Calculated properties

Li6SnGe2O9 (C2)
functional: r2SCAN meta-GGA
hydrogenic donor binding energy: 48.31 meV
static relative permittivity εr screening a point charge: 14.3

ThK2O3 (C2/m)
functional: r2SCAN meta-GGA
hydrogenic donor binding energy: 65.12 meV
donor Bohr radius: 8.5 Å
static relative permittivity εr screening a point charge: 13.4

Li4NaH5 (I4/m)
functional: r2SCAN meta-GGA
hydrogenic donor binding energy: 24.63 meV
donor Bohr radius: 14.1 Å
static relative permittivity εr screening a point charge: 20.1

K2Zn2Be2Si3O11 (Imma)
functional: r2SCAN meta-GGA
hydrogenic donor binding energy: 223.28 meV
donor Bohr radius: 5.0 Å
static relative permittivity εr screening a point charge: 7.0

Cs2MgH4 (I4/mmm)
functional: r2SCAN meta-GGA
hydrogenic donor binding energy: 99.45 meV
donor Bohr radius: 8.1 Å
static relative permittivity εr screening a point charge: 9.0

Ba5Cd4Zn6O15 (C2/m)
functional: r2SCAN meta-GGA
hydrogenic donor binding energy: 8.97 meV
donor Bohr radius: 32.5 Å
static relative permittivity εr screening a point charge: 24.7

ZnBaO2 (P3_121)
functional: r2SCAN meta-GGA
hydrogenic donor binding energy: 40.82 meV
donor Bohr radius: 13.0 Å
static relative permittivity εr screening a point charge: 13.6

Ra2SrTeO6 (Fm-3m)
functional: r2SCAN meta-GGA
hydrogenic donor binding energy: 26.25 meV
donor Bohr radius: 15.8 Å
static relative permittivity εr screening a point charge: 17.4

Ga5Ag5Te6S4 (C222)
functional: r2SCAN+rVV10
hydrogenic donor binding energy: 10.74 meV
donor Bohr radius: 57.4 Å
static relative permittivity εr screening a point charge: 11.7

GaAlO3 (Pna21)
functional: r2SCAN meta-GGA
hydrogenic donor binding energy: 35.81 meV
donor Bohr radius: 15.2 Å
static relative permittivity εr screening a point charge: 13.1

LaSb2O4Cl (P4/mmm)
functional: DFT-LDA
hydrogenic donor binding energy: 1.92 meV
donor Bohr radius: 76.4 Å
static relative permittivity εr screening a point charge: 51.5

LuNaO2 (P6_3mc)
functional: r2SCAN meta-GGA
hydrogenic donor binding energy: 43.51 meV
donor Bohr radius: 12.4 Å
static relative permittivity εr screening a point charge: 13.3

Pb6O10B3Br (Pbcm)
functional: r2SCAN meta-GGA
hydrogenic donor binding energy: 42.82 meV
donor Bohr radius: 9.2 Å
static relative permittivity εr screening a point charge: 19.5

YSb2O4Cl (P4/mmm)
functional: r2SCAN meta-GGA
hydrogenic donor binding energy: 3.30 meV
donor Bohr radius: 56.6 Å
static relative permittivity εr screening a point charge: 39.6

α-MgH2
functional: r2SCAN meta-GGA
hydrogenic donor binding energy: 101.61 meV
donor Bohr radius: 7.6 Å
static relative permittivity εr screening a point charge: 9.2

CdSeO4 (Pmn2_1)
functional: r2SCAN meta-GGA
hydrogenic donor binding energy: 102.03 meV
donor Bohr radius: 9.2 Å
static relative permittivity εr screening a point charge: 8.1

ZnMg4O5 (I4/m)
functional: r2SCAN meta-GGA
hydrogenic donor binding energy: 46.92 meV
donor Bohr radius: 12.9 Å
static relative permittivity εr screening a point charge: 11.7